Calculated properties

With revTPSS, we obtain for rhombohedral NaRhO2 in R3m a formation energy of -1.1 eV atom⁻¹.
With PBEsol, we obtain for NbPt2 in Immm a shear sound speed (polycrystalline) of 2.685 km/s and a Debye temperature derived from elastic moduli of 358.2 K.
Calculations on PtCu2Al in P2/m with r2SCAN+SOC yield a formation energy of -0.4 eV atom⁻¹.
With PET-OMAD-S (machine-learned potential), we obtain for zincblende CdS in F-43m (+2% uniaxial strain along [001]) a strain energy of 0.888 meV/atom and a longitudinal stress in uniaxial tension (+) or compression (−) of 0.582 GPa.